First-principles data

Ge0.4Se0.4S0.2 glass was studied in DFT-r2SCAN (remark: a learned potential made the glass), where its ε_s equals 12.3.